DFT results

With r2SCAN, we obtain for Ra3Sm4O9 [P-6] an E_f of -3.18 eV/atom. With r2SCAN, we obtain for monoclinic CaFeSiN3 [Cc, monoclinic] an E_f of -1.00 eV/atom. With PBE, we obtain for orthorhombic holmium nickel oxide an E_f of -2.20 eV/atom. Calculations on Ba3SiO5 [I4/mcm] with r2SCAN yield an E_f of -3.16 eV/atom.